r²SCAN gives an O vacancy near the interface of Al2O3 on As-terminated GaAs(001) (4.0 Å into the amorphous Al2O3 from interface 1, the upper As-terminated (001) face of GaAs against Al2O3, at a site bonded to 3 Al) (remark: one site in one model; one charge is only metastable; not converged with the cell's size; the same calculation in HSE06 missed its lab check) an energy of the +1/0 transition level relative to the valence-band edge of GaAs of -0.45 eV.